| Crystal | System | Functional | Remark | Result |
|---|---|---|---|---|
| O-site N dopant in amorphous InGaZnO (In/Ga/Zn = 5/1/3) | averaged over sites | hybrid DFT (HSE06) | a learned potential made the glass; not checked against measurements, and a related check on crystals missed; the sites that gave a value needn't be typical | O vacancy filling energy relative to ½N2 (q = 0 empty, q = -1 filled, EF at the CBM, negative if exothermic) 0.76 eV; O vacancy filling energy relative to ½N2 (q = +2 empty, q = -1 filled, EF at the CBM, negative if exothermic) 1.29 eV |
| O-site F dopant in amorphous InGaZnO (In/Ga/Zn = 2/1/1) | oxygen position formerly bound to one gallium (1.87 Å) and two indium atoms (2.10, 2.25 Å) | DD-PBE0 | a learned potential made the glass; not checked against measurements; one site in one model | O vacancy filling energy relative to ½F2 (q = 0 empty, q = +1 filled, EF at the CBM, negative if exothermic) -4.33 eV; O vacancy filling energy relative to ½F2 (q = +2 empty, q = +1 filled, EF at the CBM, negative if exothermic) -4.77 eV |
| fluorine incorporated in place of oxygen in an amorphous In-Zn-O network (In-to-Zn ratio of 5 to 1) | on a fourfold-coordinated O site with In neighbors at 2.08, 2.17, 2.28 and 2.29 Å in the defect-free host | HSE06 (relaxed in HSE06) | a learned potential made the glass; not checked against measurements; one site in one model | O vacancy filling energy relative to ½F2 (q = +2 empty, q = +1 filled, EF at the CBM, negative if exothermic) -2.93 eV |
| O-site N dopant in amorphous InGaZnO (In/Ga/Zn = 1/4/1) | O site originally coordinated by Ga (1.82 Å), Zn (1.96 Å) and In (2.08 Å) | DFT (r2SCAN) | a learned potential made the glass; not checked against measurements, and a related check on crystals missed; one site in one model | O vacancy filling energy relative to ½N2 (q = 0 empty, q = -1 filled, EF at the CBM, negative if exothermic) 0.73 eV; O vacancy filling energy relative to ½N2 (q = +2 empty, q = -1 filled, EF at the CBM, negative if exothermic) -0.51 eV |
| nitrogen incorporated in place of oxygen in an amorphous In-Ga-O network (In-to-Ga ratio of 1 to 2) | on a fourfold-coordinated O site with Ga neighbors at 1.88, 1.94, 2.03 and 2.07 Å in the defect-free host | DFT (r2SCAN) | a learned potential made the glass; not checked against measurements, and a related check on crystals missed; one site in one model | O vacancy filling energy relative to ½N2 (q = 0 empty, q = -1 filled, EF at the CBM, negative if exothermic) 0.47 eV; O vacancy filling energy relative to ½N2 (q = +2 empty, q = -1 filled, EF at the CBM, negative if exothermic) 0.42 eV |
| Cl on O's site in amorphous In-Ga-Zn oxide (In:Ga:Zn = 3:2:1) | mean over sites | HISS | a learned potential made the glass; not checked against measurements | O vacancy filling energy relative to ½Cl2 (q = 0 empty, q = +1 filled, EF at the CBM, negative if exothermic) -2.01 eV; O vacancy filling energy relative to ½Cl2 (q = +2 empty, q = +1 filled, EF at the CBM, negative if exothermic) -2.46 eV |
| F_O in low-density a-InGaZnO4 (5.24 g/cm³) | O site originally coordinated by Ga (1.83 Å), Zn (1.98 Å) and In (2.05 Å) | HSE06 (relaxed in HSE06) | a learned potential made the glass; not checked against measurements; one site in one model | O vacancy filling energy relative to ½F2 (q = 0 empty, q = +1 filled, EF at the CBM, negative if exothermic) -3.61 eV |
| nitrogen incorporated in place of oxygen in an amorphous In-Zn-O network (In-to-Zn ratio of 1 to 1) | O position, pre-defect bond distances (Å): 1.95 (Zn), 2.07 (In), 2.08 (Zn), 2.14 (In) | hybrid DFT (HSE06) | a learned potential made the glass; not checked against measurements, and a related check on crystals missed; one site in one model | O vacancy filling energy relative to ½N2 (q = 0 empty, q = -1 filled, EF at the CBM, negative if exothermic) 0.76 eV; O vacancy filling energy relative to ½N2 (q = +2 empty, q = -1 filled, EF at the CBM, negative if exothermic) 0.63 eV |